{"compound": "Bi2AgO6", "space_group": "P21/c", "method": "DFT (r2SCAN)", "density [g/cm³]": 8.38, "cohesive energy [eV/atom]": 3.38, "states at Fermi level [per eV per atom]": 0.295}
{"compound": "B2 lanthanum monotelluride", "method": "DFT-PBE", "density [g/cm³]": 7.23, "energy above competing phases [meV/atom]": 126, "cohesive energy [eV/atom]": 4.79, "states at Fermi level [per eV per atom]": 0.72, "lab value": "LaTe (cubic, Fm-3m): density = 6.68 g/cm³ (theoretical density)"}
{"compound": "Ga2In2Pt6B", "space_group": "R-3m", "method": "DFT (r2SCAN)", "density [g/cm³]": 13.65, "energy above competing phases [meV/atom]": 36, "cohesive energy [eV/atom]": 5.16, "states at Fermi level [per eV per atom]": 0.30}
{"compound": "BaCdZnO3", "space_group": "Imm2", "method": "DFT (r2SCAN)", "density [g/cm³]": 6.81, "energy above competing phases [meV/atom]": 53, "cohesive energy [eV/atom]": 4.06}
{"compound": "ScZr2Po4Te2", "space_group": "P2/m", "method": "r2SCAN+rVV10", "density [g/cm³]": 7.56, "energy above competing phases [meV/atom]": 37, "cohesive energy [eV/atom]": 4.33, "states at Fermi level [per eV per atom]": 0.28}
{"compound": "PbPt", "space_group": "P6/mmm", "method": "DFT-PBE", "density [g/cm³]": 13.75, "cohesive energy [eV/atom]": 4.29, "states at Fermi level [per eV per atom]": 0.75}
{"compound": "Pt2Mg", "space_group": "Fd-3m", "method": "DFT (LDA)", "density [g/cm³]": 13.77, "states at Fermi level [per eV per atom]": 0.73}
{"compound": "SrPt2", "space_group": "Fd-3m", "method": "DFT (r2SCAN)", "density [g/cm³]": 13.27, "cohesive energy [eV/atom]": 5.33, "states at Fermi level [per eV per atom]": 0.67, "lab value": "density = 13.65 g/cm³ (Cu2Mg type (C15))"}